Computed values

Compound	Space group	Functional	Remark	Result
MnVO3	Cc	r2SCAN+U	-	magnetization 0.00 T; lowest energy among non-FM spin configurations, referenced to FM -8 meV per magnetic atom
Na₄Ca₂H (sodium calcium hydride)	P3̄m1	r2SCAN+rVV10	-	magnetization 0.00 T
vanadium monoxide	R3̄	r²SCAN	the magnetic order is undecided	magnetization 0.00 T